In3AsTeSe2 (Cm)
functional: r2SCAN and r2SCAN+rVV10
static εr: 13.0

triclinic FeIn2Se3Te (No. 1), 300 K
functional: r2SCAN+rVV10
frequency below which phonons contribute 50% of κL in 100 nm grains: 35 cm^-1
frequency below which phonons contribute 90% of κL in 100 nm grains: 65 cm^-1